At the r²SCAN+rVV10 level, a Si atom (in SiH2; bonded to 2 H, and to 2 Pt of the surface) of the adsorbed product of the step SiH2Cl* → SiH2* + Cl* (earlier: SiH2Cl2 dissociates at its bond to Cl) on clean (111) surface of platinum (coverage 0.94 per nm²) (remark: the program warned about the relaxation's electronic state; the product may have lower forms) shows a bond length Si-H of 1.49 Å, a shortest bond length Si-Pt (to the surface) of 2.30 Å, a longest bond length Si-Pt (to the surface) of 2.31 Å and a height above the adsorbate-free surface's top heavy atom of 2.0 Å.